First-principles data

PBE0-D3(BJ) predicts that the gas-phase reaction Ti(NMe2)3(SH) → Ti(NMe2)3 + SH (remark: not checked against measurements) has a ΔH_diss(298 K) of the bond of 352.4 kJ mol⁻¹ and a ΔS_rxn at 298 K and 1 bar of 147 J/(mol K).
ωB97M-V/C-PCM//B3LYP-D4 gives Si-O bond breaking (silylated oxide or low-k film cluster: SiF3-OSi(CH3)3, etching species: HF2⁻, solvent: water) (3 extra explicit H2O, [etchant] = 1 M, associative pathway) (remark: this method missed its lab check; no saddle was found, so a constrained structure stands in for it) a relative Gibbs energy of TS1 (Si-F formation, 25 °C, separated reactants taken as zero) of 41.9 kJ mol⁻¹.
r²SCAN predicts that an ordered alloy with Y on 1 of 8 Al sites in aluminium nitride (AlN) (#186) (WZ structure, P3m1 Al7YN8 cell, charge state q = 0, (10-10)[-12-10] shear loading, other σij = 0) (remark: not checked against measurements; earlier instabilities weren't tested) has an ideal shear strength (ISS) taken as the first peak in true stress of 13.8 GPa, an engineering shear strain γm corresponding to the stress maximum of 24.5 % and a relative change in theoretical shear strength compared with the undoped material of -30.9 %.
ωB97M-V//ωB97X-D3(BJ) gives the gas-phase dissociation InH2(hmds)⁻ → InH(hmds)⁻ + H (hmds: bis(trimethylsilyl)amido) (remark: not checked against measurements) an E_diss at 0 K of 1.85 eV.
harmonic transition-state theory on RPBE//rev-vdW-DF2 predicts that AlH(CH3)Cl(ads) → AlHCl(ads) + CH3(ads) on Al3Ti(110) with Al termination (remark: the saddle is mainly another motion than the bond's breaking) has a log10 kf(200 °C) in s⁻¹ of 6.7, a log10 kf(300 °C) in s⁻¹ of 7.8, a log10 kf(400 °C) in s⁻¹ of 8.6, a log10 of the reverse rate constant in s⁻¹ at 300 °C, per site at unit coverages of 10.0 and a log10 of the reactive sticking coefficient at 300 °C of -0.4.
HSE06 gives Al-site Mo (MoAl) in rhombohedral aluminum trifluoride a lower end of the stable charge-state range of -1 e.
PBEsol on r²SCAN geometries gives an added Ru atom in a-Si3N4 (charge q = 0, average of all cells) (remark: not checked against measurements; a learned potential made the glass; the guest binds to a flaw of the glass in some cells; an electronic state is unsure) a migration barrier over 10 Å from the lowest-energy site of 3.65 eV.
rev-vdW-DF2 predicts that CH3C(CH2)(CH3)N adsorbed on Si-terminated TaSi2(10-12) has a minimum bond length from adsorbed-species carbon to surface silicon of 1.93 Å, a minimum bond length from adsorbed-species nitrogen to surface silicon of 1.83 Å, a minimum bond length from adsorbed-species nitrogen to surface tantalum of 2.30 Å, a longest C-C bond length in the adsorbate of 1.54 Å and a d(C–N) in the adsorbate of 1.53 Å.
RPBE + defect scattering theory predicts that off-center Cl on W's site in tungsten silicide (WSi2) (#139) (remark: not checked against measurements; only the initial slope, as a whole at.% may add far less) has an average residual resistivity per at.% over crystal directions, dilute limit of 93.4 μΩ cm per at.%.
RPBE gives interstitial F at the metastable form of the coincidence interface of Al3Sc(111) with N-terminated wurtzite AlN(000-1) (interfacial solute density of one atom per 1.16 nm², 4:13 surface cells in coincidence at 13.9°, AlN side strained by 3.2% and 3.2%) (remark: the same calculation in r2SCAN missed its lab check; an idealized interface, with no sites tried inside the AlN; the clean interface may be only metastable; the conductor would break within itself first; the fracture surfaces are metastable) a change in ideal work of separation per segregant atom, Rice-Wang thermodynamic model, segregant on the Al3Sc fracture surface (negative if embrittling) of -1.70 eV.
LAK predicts that Ni2Ta3Si (#227) (r2SCAN-optimized geometry) has a vF (Fermi-surface average) of 1.49 ×10⁵ m/s.
LAK on r²SCAN geometries gives an O atom (bonded to 1 In and 3 Zn; to 2 In and 2 Zn without the defect; 3.30 Å from the defect) at an O vacancy holding one H (charge -1; as H on metal; the missing O was bonded to 2 In, 1 Ga and 1 Zn; nearest metals In at 1.8 Å, In at 1.9 Å, In at 2.7 Å, In at 3.3 Å and Ga at 3.6 Å) in amorphous phase of In-Ga-Zn-O with 5:1:3 cation stoichiometry (remark: such values missed their lab check; a learned potential made the glass; it may ionize in a larger cell; metals trap two of the electrons, and in HSE06 such forms are almost never as stable as charge +1) a ¹⁷O quadrupole coupling C_Q (eQV_zz/h) of -2.13 MHz.
r²SCAN predicts that F-43m SiGe with [C_Si] = 1.5×10²¹ cm⁻³ (6.25% of Si sites) (ordered alloy, neutral dopants in a periodic supercell, undoped r2SCAN lattice parameters, without SOC) (remark: the same calculation in HSE06 missed its lab check; other states lie between the host-like edges) has a calculated doped-minus-undoped band gap difference using the host-like band edges of 0.015 eV.
r²SCAN gives a Ga atom (neighbours O at 1.84, 1.85 and 1.87 Å; nearest metal Zn at 2.67 Å; 2.77 Å from the defect) with the most spin in its sphere at an O vacancy holding one H (charge 0; as H on metal; the missing O was bonded to 1 Ga and 2 Zn; nearest metals Zn at 1.8 Å, Zn at 2.1 Å, Zn at 2.7 Å, Zn at 2.8 Å and Ga at 2.8 Å) in amorphous gallium zinc oxide with an atomic Ga:Zn ratio of 1:5 (remark: not checked against measurements; a learned potential made the glass; the structure isn't a minimum in HSE06; this method's Ga and In couplings were 30 to 70% too small in two measured radicals; the isotropic part lacks core polarization; this form is never the stable one in HSE06) an isotropic hyperfine parameter for ⁶⁹Ga of 1032 MHz, a ⁶⁹Ga principal HFCC (smallest in magnitude) of 979 MHz, a ⁶⁹Ga hyperfine tensor eigenvalue of second-largest magnitude of 989 MHz and a ⁶⁹Ga hyperfine principal value (largest in magnitude) of 1129 MHz.
r²SCAN+rVV10 predicts that the reaction SnH4(g) → SnH3* + H* (dissociative adsorption) at two neighbouring top atoms (bare Si and bare Si) on H-terminated Si(111) except at the reaction site (1.15 nm² simulation cell) (remark: this method missed its lab check on barriers; no saddle was found) has a reaction barrier referenced to the starting point of the path of 0.00 eV.
rev-vdW-DF2 gives CNH2_ads on molybdenum (111) a net atoms-in-molecules (AIM) charge of the adsorbate of -0.94 e, an adsorbate-induced work function change, one adsorbate per 1.2 nm² of -0.40 eV and a maximum harmonic vibrational wavenumber of the adsorbate of 3393 cm^-1.